DFT results

PBEsol gives rhombohedral Sc2AsSb (R-3m, no. 166) a near-Fermi-level density of states (DOS, window half-width ≈ 0.4 eV) of 0.218 states/eV per atom and a relative energy vs. P4/mmm ordering of -51.01 meV atom⁻¹.
r2SCAN predicts that monoclinic cesium uranyl chloride (Cs2UO2Cl4) (C2/m, no. 12) (ε_biax = +3% in the (010) plane) has an elastic strain energy of 4.080 meV atom⁻¹ and a mean in-plane normal stress in the tension-positive convention of 0.708 GPa.
HSE06+D3 predicts that triclinic C6H6In2F2O4 (P-1, no. 2) has a density ρ of 3.017 g/cm³, an average nearest-neighbor distance of 1.226 Å, a lattice parameter a of 5.230 Å, a lattice parameter b of 5.266 Å, a lattice constant c of 8.655 Å and a mean bond length between the In site and its 2 nearest neighbours of 2.067 Å.
RPA@r2SCAN gives YSi2 (C2/m) a ΔH_f of -0.54 eV/atom.